Calculated properties

crystal	symmetry	functional	B_0 [GPa]
Pt-Cu compound Pt3Cu4	R-3m	DFT-r2SCAN	209
scandium tantalum gallium carbide Sc2TaGaC2	P63/mmc	DFT-r2SCAN	144